Calculated properties

optB88-vdW run on Sc2BiSbSe4Te2 (space group P1), point defect S(Te) (next to 2 Bi and 1 Sb), substituted fraction x = 1/6 (remark: doubtful: it includes the strain energy of another functional's geometry) finished: ΔE_sub = -0.48 eV